crystal	system	theory	remark	E$_{B}$(Ga 2p) − ⟨E$_{B}$(Ga 2p, defect-free film)⟩ [eV]
amorphous Ga$_{2}$O$_{3}$	Ga atom (neighbours O at 1.85, 1.86, 1.92 and 1.96 Å; nearest metal Ga at 3.03 Å; 3.26 Å from the defect) at interstitial H (charge +1; as a hydroxyl; nearest metals Ga at 2.4 Å, Ga at 2.5 Å, Ga at 2.8 Å, Ga at 3.0 Å and Ga at 3.1 Å)	r2SCAN ΔSCF	not checked against measurements; a learned potential made the glass; includes a lasting rearrangement of the glass; without the cell's charged background, about 0.2 eV higher per unit of positive charge	0.35
amorphous InGaZnO$_{4}$ quenched at 3 K/ps	Ga atom (neighbours O at 1.75, 1.77 and 1.78 Å; nearest metal Ga at 3.07 Å; 2.72 Å from the defect) at an O vacancy (charge +2; the missing O was bonded to 1 Ga and 2 Zn; nearest metals Zn at 2.2 Å, Ga at 2.7 Å, Zn at 2.8 Å, Zn at 3.0 Å and Ga at 3.5 Å)	LAK ΔSCF on r2SCAN geometries	not checked against measurements; a learned potential made the glass; includes a lasting rearrangement of the glass; without the cell's charged background, about 0.2 eV higher per unit of positive charge	1.04
amorphous oxide of In and Ga in the atomic ratio 1:2	Ga atom (neighbours O at 1.83, 1.88 and 1.91 Å; H at 1.52 Å; nearest metal Ga at 3.09 Å; 1.52 Å from the defect) at interstitial H (charge -1; as H on metal; nearest metals Ga at 1.5 Å, Ga at 2.8 Å, Ga at 3.0 Å, Ga at 3.3 Å and In at 3.4 Å)	LAK ΔSCF on r2SCAN geometries	not checked against measurements; a learned potential made the glass; usually not the lowest form at this charge; without the cell's charged background, about 0.2 eV higher per unit of positive charge	-0.39
amorphous oxide of In and Ga in the atomic ratio 2:1	Ga atom (with a share of the trapped electrons; neighbours O at 1.82, 1.95 and 2.02 Å; nearest metal Ga at 2.49 Å; 2.31 Å from the defect) at an O vacancy holding one H (charge -1; as H on metal; the missing O was bonded to 2 In and 2 Ga; nearest metals In at 1.9 Å, Ga at 2.1 Å, In at 2.2 Å, Ga at 2.3 Å and Ga at 3.4 Å)	r2SCAN ΔSCF	not checked against measurements; a learned potential made the glass; it may ionize in a larger cell; metals trap two of the electrons, and in HSE06 such forms are almost never as stable as charge +1; includes a lasting rearrangement of the glass; without the cell's charged background, about 0.2 eV higher per unit of positive charge	-0.49